Simulation summary

With LAK on r²SCAN geometries, we obtain for an O atom (of a hydroxyl; neighbours In at 2.13 Å (which has 6 O), In at 2.24 Å (6 O); H at 0.975 Å; 0.98 Å from the defect) at interstitial H (charge +1; as a hydroxyl; nearest metals In at 2.6 Å, In at 2.6 Å, In at 2.8 Å, Zn at 2.9 Å and Zn at 3.1 Å) in amorphous InZnO_x (In/Zn = 1/1) (remark: such values missed their lab check; a learned potential made the glass) an electric quadrupole coupling constant C_Q of the O-17 nucleus of -6.10 MHz and an EFG asymmetry parameter η of 0.55.
Calculations on the carbon–titanium complex (C<sub>Si</sub>–Ti<sub>Si</sub>) in β-Si<sub>3</sub>N<sub>4</sub> in No. 176 (charge -1, spin 1/2, about Cs symmetry, nucleus: Ti with 5 N at 1.93 to 2.42 Å, part of the defect and with the most spin) with r²SCAN on HSE06 geometries (remark: transition-metal guests' couplings missed their lab check; much of the isotropic part may be the PAW potential's error; the orbital term is left out, and may be large; in a test radical the isotropic part was over 25% off the all-electron value) yield a ⁴⁷Ti isotropic hyperfine coupling constant of 21.0 MHz.
With r²SCAN on HSE06 geometries, we obtain for the boron–hafnium complex (B<sub>Si</sub>–Hf<sub>Si</sub>) in quartz (SiO<sub>2</sub>) in No. 154 (charge 0, spin 1/2, about C1 symmetry, nucleus: O with 1 B at 1.48 Å and 1 Hf at 2.03 Å, with the most spin) (remark: in a test radical the isotropic part was over 25% off the all-electron value) a Fermi contact hyperfine coupling a<sub>iso</sub> of ¹⁷O of -83.3 MHz and an anisotropic part b of the ¹⁷O hyperfine interaction (A∥ = a<sub>iso</sub> + 2b) of -86.4 MHz.
With r²SCAN-D4//rev-vdW-DF2, we obtain for the sublimation 1/2 Mg2(C8H17N2)4(s) → MgC16H34N4(g) (C8H17N2 has SMILES CC[N-]C(C)=NC(C)(C)C) (molecular crystal, space group P21/c, 4 formula units per primitive cell, an ordered model of a disordered crystal) (remark: the same calculation in rev-vdW-DF2 missed its lab check on differences between like compounds) a static energy of sublimation ΔE<sub>sub</sub>, phonons and molecular vibrations excluded of 132.6 kJ/mol and a sublimation enthalpy at 298 K from the static energy with a −2RT correction of 127.7 kJ/mol.
With RPBE//rev-vdW-DF2, we obtain for the decomposition of surface-bound CHCHCCH(O)CH<sub>2</sub>CH<sub>2</sub>CC to surface-bound CHCHCCH(O)CH<sub>2</sub>CHCC and hydrogen adatom on Rh(100) a forward barrier E<sub>a</sub>,fwd, referenced to the adsorbed reactant of 1.32 eV.
With optB86b-vdW on r²SCAN geometries, we obtain for lithium diffusion by exchange with a vacancy in trigonal W<sub>2</sub>C in No. 162 (on W's site, paired with a vacancy of W, rich limits set by the pure elements or spontaneous vacancies, ignoring other compounds) (remark: the same calculation in r2SCAN missed its lab check; diffusion in real samples may be far faster) a Q with thermal equilibrium vacancies (W-rich limit) of 4.61 eV and a Q with thermal equilibrium vacancies (C-rich limit) of 4.53 eV.
With r²SCAN on PBEsol geometries, we obtain for amorphous-phase Ru<sub>72</sub>Mo<sub>18</sub>N<sub>10</sub> (melt-quenched) (remark: a learned potential made the glass) an approximate Ru share of the PDOS at E<sub>F</sub> of 83 %, an approximate Mo share of the PDOS at E<sub>F</sub> of 15 % and an approximate N share of the PDOS at E<sub>F</sub> of 1 %.
Calculations on a Ru atom (bonded to 10 C, and to Al of the surface) of intact adsorbed RuCp2 on clean a-Al<sub>2</sub>O<sub>3</sub> slab (coverage 0.90 per nm²) with r²SCAN+rVV10 (remark: one small patch, and a learned potential made the glass; a bond of the surface opens) yield a minimum bond distance r<sub>min</sub>(Ru–C) of 2.17 Å, a longest Ru–C bond length of 2.23 Å, an interatomic distance of the Ru-Al bond (adsorbate to substrate) of 2.64 Å and a height above the topmost non-hydrogen atom of the adsorbate-free surface of 2.0 Å.
With r2SCAN meta-GGA, we obtain for the nitrogen–silicon complex (N<sub>Ge</sub>–Si<sub>Ge</sub>) in diamond-cubic Ge (in its lowest form at each charge) (remark: one charge would lose its carrier to a band) a (+1/0) CTL above the VBM of -0.16 eV, a pressure coefficient of ε(+1/0) − E<sub>V</sub> of 35 meV/GPa and a d(E<sub>C</sub> − E<sub>T</sub>)/dp, +1/0 level of 12 meV/GPa.
With transition-state theory with Eckart tunneling on PW6B95-D3(BJ)//ωB97X-D3(BJ), we obtain for the gas-phase protolytic release of EtCpH from (EtCp)Rh(CO)2 by CH<sub>3</sub>CH<sub>2</sub>OH, leaving Rh(CH<sub>3</sub>CH<sub>2</sub>O)(CO)<sub>2</sub> (EtCpH: 1-ethylcyclopentadiene) (remark: the same calculation in ωB97M-V missed its lab check on rates) a log10 k<sub>HPL</sub> at 100 °C (k in cm³/molecule/s) of -30.7, a log10 k<sub>HPL</sub> at 200 °C (k in cm³/molecule/s) of -27.4, a log10 k<sub>HPL</sub> at 300 °C (k in cm³/molecule/s) of -25.3 and a log10 k<sub>HPL</sub> at 400 °C (k in cm³/molecule/s) of -23.8.
Calculations on the band of the rock of CH3 bonded to N (the 2nd highest in wavenumber of 4 such; 2 modes per cell) at the reacting site after the step SiMe3(NMe2) → SiMe3* + NMe2* on uncovered hexagonal La<sub>2</sub>O<sub>3</sub>(0001) (1.2 nm² cell) with r²SCAN+rVV10 (remark: not checked against measurements; the product may have lower forms) yield an IR intensity per cell with the field normal to the surface of 4.8 km/mol.
Calculations on an O atom (bonded to 2 In and 2 Ga; 2.60 Å from the defect) at an O vacancy with one H 5.5 Å away (charge +1; as H on metal; the missing O was bonded to 1 In and 2 Ga; the metals nearest to the vacant site are Ga at 1.8 Å, Ga at 2.1 Å, In at 2.3 Å, Ga at 2.8 Å and Ga at 3.3 Å) in amorphous In-Ga-Zn oxide (In:Ga:Zn = 2:3:1) with r2SCAN meta-GGA (remark: such values missed their lab check; a learned potential made the glass; the sign means little, as η is near 1) yield an electric quadrupole coupling constant C_Q of the O-17 nucleus of 3.59 MHz and an EFG asymmetry parameter η of 0.93.
Calculations on the nickel interstitial (Ni<sub>i</sub>) in 4H-SiC (4H polytype, charge +1, 1 unpaired electron, no free-carrier scattering, 1e20 defects/cm³, averaged over directions) with PBEsol (partly with r²SCAN force constants) + T-matrix and Boltzmann transport (remark: the same calculation in r2SCAN missed its lab check on dopants that give free carriers; the defect's scattering is probably a little low; leaves out scattering by the defect's spin or reorientation; rough, as its electronic state depends on the k-points; sensitive to a small gap between the defect's levels) yield a loss of lattice thermal conductivity (LTC) at 300 K of 60 % and an excess thermal resistivity at 300 K of 3.6 m K/kW.
With optB88-vdW//rev-vdW-DF2, we obtain for SiH<sub>3</sub>SiH<sub>2</sub> on δ-Ni<sub>2</sub>Si(100) in the b < a < c setting, Ni-terminated, precovered with CO (5.7 nm⁻²) (1.05 nm² cell) (remark: the same calculation in rev-vdW-DF2 missed its lab check on clean surfaces; the layer rearranges into a higher form than its reference, and a lower one may exist) an E<sub>form</sub> using SiH<sub>4</sub> gas and H<sub>2</sub> gas as references of -1.40 eV.
Calculations on Os migration by the vacancy mechanism in ZrC in Fm-3m (on Zr's site, paired with a vacancy of Zr) with optB86b-vdW on r²SCAN geometries (remark: not checked against measurements; a lower path may be missing; activation energies built on it missed their lab check) yield an activation energy for migration in three dimensions of 5.36 eV and a maximum saddle-point energy of the dopant-moving jumps, with the lowest dopant–vacancy pair as zero of 4.81 eV.
Calculations on the aqueous oxidation of the Si-H bond of Si(SiH3)3-H (a cluster model of silicon) by H2O2 (3 further explicit waters, etchant at 1 mol/L, one-step oxidation) with LC-ωPBE-D3(BJ)/SMD//B3LYP-D4 (remark: this method missed its lab check) yield a G(reactant complex) − G(separated reactants) at 25 °C of 30.7 kJ/mol, a G(TS) − G(separated reactants) at 25 °C for forming Si-O and H-O while breaking Si-H and O-O of 167.4 kJ/mol and a ΔG of the product complex vs. separated reactants (25 °C) of -379.5 kJ/mol.
With r²SCAN on HSE06 geometries, we obtain for the iron–zinc complex (Fe<sub>Ga</sub>–Zn<sub>Ga</sub>) in monoclinic Ga<sub>2</sub>O<sub>3</sub> (charge 0, spin 2, on the Ga site with 4 O at a mean 1.84 Å and the Ga site with 6 O at a mean 2.00 Å, about C1 symmetry, nucleus: O with 2 Ga at 1.85 to 1.86 Å and 1 Fe at 1.92 Å, 1.92 Å from the atom with the most spin) (remark: in a test radical the isotropic part was over 25% off the all-electron value) a Fermi contact hyperfine coupling a<sub>iso</sub> of ¹⁷O of -15.9 MHz and an anisotropic part b of the ¹⁷O hyperfine interaction (A∥ = a<sub>iso</sub> + 2b) of 1.78 MHz.
Calculations on gaseous NbCl5(NMe3) (name: pentachloro(trimethylamine)niobium) with binary-encounter-Bethe (BEB) theory on Hartree-Fock orbitals with an ωB97M-V threshold (remark: not checked against measurements) yield an electron collisional ionisation rate coefficient in a Maxwellian plasma with kT_e = 2 eV of 3.7e-16 m³/s, an electron collisional ionisation rate coefficient in a Maxwellian plasma with kT_e = 3 eV of 3.9e-15 m³/s, an electron collisional ionisation rate coefficient in a Maxwellian plasma with kT_e = 5 eV of 3.1e-14 m³/s and an electron collisional ionisation rate coefficient in a Maxwellian plasma with kT_e = 10 eV of 1.8e-13 m³/s.
With PBE0-D3(BJ) on r²SCAN+rVV10 geometries, we obtain for the reaction S-S + NH3 → S-NH2 + H-S of one molecule with one S-S bond in GeS<sub>2</sub> in the amorphous state (at one 2.02 Å bond picked as typical, with the attacked S bonded to 1 S and 1 Ge, and the leaving S to 1 S and 1 Ge at an angle of 105° to the bond) (remark: a learned potential made the glass) a calculated HOMO–LUMO gap at Γ of the initial molecule-free cell of 3.00 eV, a calculated Γ-point band gap of the supercell in the pre-reaction complex of 3.01 eV and a calculated Γ-point electronic gap of the cell in the reaction's final state of 3.03 eV.
With r²SCAN+rVV10, we obtain for one vanadium atom on an unsupported 1H-WSe<sub>2</sub> monolayer with two neighbouring columns of selenium removed (remark: not checked against measurements; leaving the opening costs more) a through-sheet diffusion barrier from where the atom lands of 1.08 eV.
Calculations on perovskite SrZrO3 with 1 Mg for Sr in 8 formula units (stress-free, space group Pm) with r²SCAN+rVV10 (remark: not checked against measurements) yield a mean Sr–X distance (X = bonded atom) of 2.647 Å, a length of the shortest bond to any strontium atom of 2.463 Å, an effective co-ordination number of strontium of 7.6, a maximum displacement of strontium atoms from their ideal sites of 0.26 Å, a mean Mg–X distance (X = bonded atom) of 2.050 Å and a length of the shortest bond to any magnesium atom of 2.034 Å.
With TASK on r²SCAN geometries, we obtain for crystalline InGaZnO<sub>4</sub> (R3m) at a substitutional Ta doping level of 1.4×10²¹/cm³ (Zn-site fraction 11.1%) (crystal with Ga and Zn in separate layers, periodic array of neutral dopants, at the undoped r2SCAN lattice, site symmetry m, no spin-orbit coupling) (remark: not checked against measurements; another form is close in energy, and other methods may prefer it) a tantalum character of the conduction band edge of 1.1 % and an exchange splitting of the conduction band minimum (minority minus majority spin) of 0.062 eV.
Calculations on neutral W–O bond hydrolysis in WO<sub>2</sub>(OH)–OWO<sub>2</sub>OH (WO<sub>3</sub> cluster model) in water (6 further explicit waters, in pure water, hydrolysis) with r²SCAN-D4/SMD//B3LYP-D4 (remark: this method missed its lab check; includes the metal's uptake of water; the metal may hold too few waters; forms with a further bridge, which can be much lower, were left out) yield a G(reactant complex) − G(separated reactants) at 25 °C of -82.7 kJ/mol, a transition-state Gibbs energy with respect to the separated reactants (W–O scission, 25 °C) of -31.9 kJ/mol and a ΔG of the product complex vs. separated reactants (25 °C) of -42.7 kJ/mol.
With PBEsol ΔSCF on r²SCAN+rVV10 geometries, we obtain for a Hf atom (bonded to 4 O, and to Mo of the surface) of intact adsorbed Hf(OEt)4 on Mo(110) (clean surface) (coverage 0.65 per nm²) (remark: its lab check passed, but had no case like this; its calibration, in a metal, may not carry over; less sure for a transition metal in a compound) a BE(Hf 4f7/2) relative to the Fermi edge with single-line experimental calibration of 15.00 eV.